DFT results

[GGA-PBEsol] aluminum indium gallium sulfide (Al2InGaS6) (P-6m2, No. 187) (remark: doubtful: the gap is so narrow that the bands may be inverted): me* = 0.08 mₑ